First-principles data

| Crystal | Space group | Theory | Splitting of the top two valence bands [eV] |
|---|---|---|---|
| La2Si2O7 | P1 | r2SCAN | 0.06 |
| RbPb3Br7 | C2/m | r²SCAN+rVV10 | 0.11 |